DFT results

## amorphous In-Ga oxide (In:Ga = 1:5), H atom (neighbours Ga at 1.56 Å (which has 3 O); nearest O at 2.35 and 2.43 Å) at an O vacancy holding one H (charge -1; as H on metal; the missing O was bonded to 1 In and 2 Ga; nearest metals Ga at 1.7 Å, In at 1.8 Å, Ga at 2.2 Å, Ga at 3.2 Å and Ga at 3.3 Å)
LAK on r2SCAN geometries results
remark: such values missed their lab check, which had only other elements; a learned potential made the glass; metals trap two of the electrons, and in HSE06 such forms are almost never as stable as charge +1
quadrupole coupling C_Q of ²H: 0.073 MHz
field-gradient asymmetry η: 0.13

## Ti on Ga's site near the interface of amorphous Al2O3 on amorphous InGaZnO4, 0.5 Å into the amorphous InGaZnO4 from interface 2, at a site bonded to 5 O
HSE06 results
remark: one site in one model; shallow levels aren't counted
stable charge across the gap of amorphous InGaZnO4: 1 e

## α-cristobalite SiO2(101) surface with 4.9 single silanol groups/nm², reaction O-SnMe3* + NH3 → O-SnMe2(NH2)* + CH4 (co-reactant's ligand exchange; following O-H* + SnMe4 → O-SnMe3* + CH4; the grafted Sn is bonded to one O of the surface), in-plane supercell area of 1.63 nm²
r2SCAN+rVV10 results
highest occupied level of the slab (before the step, relative to vacuum): -6.98 eV
lowest unoccupied level of the slab (before the step, relative to vacuum): -1.23 eV
highest occupied level of the slab (after the step, with any gaseous product gone, relative to vacuum): -6.65 eV
lowest unoccupied level of the slab (after the step, with any gaseous product gone, relative to vacuum): -1.03 eV

## CH3O(ads) → CH3(ads) + O(ads) on HfSi(210) (Si termination, b < c < a setting)
rev-vdW-DF2 results
remark: not checked against measurements
reaction energy (each species adsorbed separately): -0.91 eV

## clean W(110) surface, O atom (bonded to C; one of 3 alike) of intact adsorbed W(CO)6, adsorbed at an areal density of 0.88/nm²
RPBE ΔSCF on r2SCAN+rVV10 geometries results
remark: its lab check passed, but had no case like this; partly dissociated, with a bond stretched by over 18%; at best metastable, as a reacted form is lower; a charge-transfer final state, so the main line may lie higher
core-level O 1s binding energy (from the Fermi level, calibrated to one measured line): 532.52 eV

## ordered Hf0.5Zr0.5O2 (space group Pc, #7), Y substitutional on Zr next to a vacancy on the O sublattice, O site, CN = 1 Hf + 2 Zr, ⟨d⟩ = 2.11 Å, M = 0 μB (q = -1) and 1 μB (q = -2), metastable geometry for q = -1
DD-r2SCAN results
remark: one charge is never the lowest (negative U); the pair isn't bound at some charges; such values missed their lab check
vertical photoionization energy (electron release from charge -2): 1.55 eV

## hexagonal silicon (Si) (space group P63/mmc, #194), hexagonal-diamond structure, in tension along [10-10], other stresses relaxed
r2SCAN results
lowest phonon frequency (over a small supercell's wavevectors without the translations, negative if imaginary, at 17.5% tensile strain): 2.71 THz

## the aqueous cleavage of the Ti-N bond of Ti(OH)3-NHTi(OH)3 (a cluster model of the oxidised surface of a nitride of Ti) by NH2OH (by its O), 3 further explicit waters, etchant at 1 mol/L, a path on which the metal first binds the new group
r2SCAN-D4/SMD//B3LYP-D4 results
remark: this method missed its lab check; no saddle was found, so a constrained structure stands in for it; includes the metal's uptake of water; the metal may hold too few waters; forms with a further bridge, which can be much lower, were left out
Gibbs energy of the second transition state relative to the separated reactants (Ti-N breaks, 25 °C): -27.8 kJ/mol